{"compound": "ordered Sr0.5Ca1.5SnO4", "space_group": "Amm2", "method": "rigid-ion Morse (force field)", "volume per atom [A^3/atom]": 14.0}
{"compound": "Sc4Rh8Zn2CdGa", "space_group": "I4/mmm", "method": "PBEsol", "average DOS within approximately ±0.4 eV of the Fermi level [states/eV per atom]": 0.428}